DFT results

According to PBEsol+DMFT, a (100)-oriented surface of tetragonal CoPtCu2 (I4/mmm) (film thickness 5.5 Å) has a largest lasting moment of a d shell in the paramagnet of 1.904 μB and a largest instantaneous moment of a d shell of 1.976 μB.

At the PBEsol+DMFT level, hexagonal HfFe6Sn6 (P6/mmm) (remark: not the ground state) shows a largest lasting moment of a d shell in the paramagnet of 1.462 μB, a largest instantaneous moment of a d shell of 2.143 μB and a mass enhancement of the quasiparticles of 3.572.

At the PBEsol+DMFT level, Va_Fe[0] in wolframite-type ferric vanadate (supercell of 24 atoms) (remark: not the ground state) shows a largest lasting moment of a d shell in the paramagnet of 4.587 μB and a largest instantaneous moment of a d shell of 4.630 μB.

According to PBEsol+DMFT, a (11-20)-oriented surface of rhombohedral VTlF2 (R-3m) (film thickness 9.8 Å) has a largest lasting moment of a d shell in the paramagnet of 2.984 μB and a largest instantaneous moment of a d shell of 3.015 μB.

At the PBEsol+DMFT level, As_Sn in hexagonal Hf3Zr3MnSn2 (P-62m) (As doping level: 16.7%) shows a largest lasting moment of a d shell in the paramagnet of 0.527 μB and a largest instantaneous moment of a d shell of 2.049 μB.

At the PBEsol+DMFT level, a (110)-oriented surface of tetragonal MgNi2Al (P4/mmm) (film thickness 4.1 Å) shows a largest lasting moment of a d shell in the paramagnet of 0.069 μB, a largest instantaneous moment of a d shell of 0.911 μB and a mass enhancement of the quasiparticles of 1.219.

According to PBEsol+DMFT, tetragonal SRO (I4/mcm) has a largest lasting moment of a d shell in the paramagnet of 1.197 μB and a largest instantaneous moment of a d shell of 1.843 μB.

According to PBEsol+DMFT, Rb2VCl3F (Immm) (remark: not the ground state) has a largest lasting moment of a d shell in the paramagnet of 2.969 μB and a largest instantaneous moment of a d shell of 3.021 μB.

According to PBEsol+DMFT, rhombohedral NaLa2FeO6 (R-3) has a largest lasting moment of a d shell in the paramagnet of 2.872 μB and a largest instantaneous moment of a d shell of 3.134 μB.

At the PBEsol+DMFT level, Cl substituting for O (next to 2 Ir and 1 Ru) in RuIrO4 (Cmmm) (1 in 16) shows a largest lasting moment of a d shell in the paramagnet of 0.528 μB and a largest instantaneous moment of a d shell of 1.587 μB.

At the PBEsol+DMFT level, monoclinic iron platinum (C2/m) shows a largest lasting moment of a d shell in the paramagnet of 2.507 μB and a largest instantaneous moment of a d shell of 2.774 μB.

At the PBEsol+DMFT level, a (010)-oriented surface of orthorhombic Mn2Fe2Co (Fmmm) (film thickness 3.9 Å) shows a largest lasting moment of a d shell in the paramagnet of 2.042 μB and a largest instantaneous moment of a d shell of 2.496 μB.

According to PBEsol+DMFT, a (010)-oriented surface of orthorhombic CaNi2P4 (Fddd) (film thickness 4.6 Å) has a largest lasting moment of a d shell in the paramagnet of 0.044 μB, a largest instantaneous moment of a d shell of 0.943 μB and a mass enhancement of the quasiparticles of 1.121.

According to PBEsol+DMFT, Ag_Hf[0] in cubic HfCo4Ag (F-43m) (supercell of 24 atoms) has a largest lasting moment of a d shell in the paramagnet of 0.789 μB and a largest instantaneous moment of a d shell of 1.588 μB.

According to PBEsol+DMFT, Fe_Cu in tetragonal Pd2CuIn (P4/mmm) (1 out of 8) has a largest lasting moment of a d shell in the paramagnet of 2.814 μB and a largest instantaneous moment of a d shell of 2.905 μB.

At the PBEsol+DMFT level, V5P3N (P63/mcm) shows a largest lasting moment of a d shell in the paramagnet of 0.282 μB and a largest instantaneous moment of a d shell of 1.833 μB.

According to PBEsol+DMFT, MnCoPt4Ni8 (P-1) has a largest lasting moment of a d shell in the paramagnet of 3.697 μB and a largest instantaneous moment of a d shell of 3.838 μB.

At the PBEsol+DMFT level, O_N (next to 4 Nb, 1 Ti and 1 Zr) in tetragonal Zr2TiNbN4 (P4mm) (1 out of 16) shows a largest lasting moment of a d shell in the paramagnet of 0.167 μB and a largest instantaneous moment of a d shell of 1.607 μB.

At the PBEsol+DMFT level, Mn4ZrTiSe8 (P-1) shows a largest lasting moment of a d shell in the paramagnet of 4.392 μB and a largest instantaneous moment of a d shell of 4.447 μB.

At the PBEsol+DMFT level, trigonal NiCo2Pt (P3m1) shows a largest lasting moment of a d shell in the paramagnet of 1.036 μB, a largest instantaneous moment of a d shell of 1.715 μB and a mass enhancement of the quasiparticles of 2.416.

According to PBEsol+DMFT, orthorhombic nickel arsenic sulfide (Pca21) has a largest lasting moment of a d shell in the paramagnet of 0.149 μB, a largest instantaneous moment of a d shell of 1.061 μB and a mass enhancement of the quasiparticles of 1.278.

At the PBEsol+DMFT level, Ti_i[0] in cubic Ba2TiSnO6 (Fm-3m) (supercell of 40 atoms) shows a largest lasting moment of a d shell in the paramagnet of 0.927 μB and a largest instantaneous moment of a d shell of 1.398 μB.

At the PBEsol+DMFT level, a (110)-oriented surface of tetragonal TiAg2Al (P4/mmm) (film thickness 6.3 Å) shows a largest lasting moment of a d shell in the paramagnet of 0.952 μB, a largest instantaneous moment of a d shell of 1.887 μB and a mass enhancement of the quasiparticles of 1.653.

At the PBEsol+DMFT level, tetragonal CoPt2Al (I4/mmm) shows a largest lasting moment of a d shell in the paramagnet of 1.514 μB and a largest instantaneous moment of a d shell of 1.821 μB.